Al-substituted m-phase ZrO2 (P21/c) with an Al cation fraction of 12.5% and a compensating O-vacancy fraction of 3.12%, clamped to the polar phase's (001) plane at -2% biaxial strain, in its own lowest orientation, one quasi-random Zr28Al4O62 cell / r2SCAN+rVV10 (remark: not checked against measurements) / mean static permittivity (at fixed strain): 21.9 / static permittivity normal to the film (at fixed strain, with its long axis along the film's normal and its twofold axis in the film's plane): 16.6 / mean optical permittivity: 4.73 / lowest principal static permittivity (at fixed strain): 16.2 / middle principal static permittivity (at fixed strain): 19.5 / highest principal static permittivity (at fixed strain): 30.2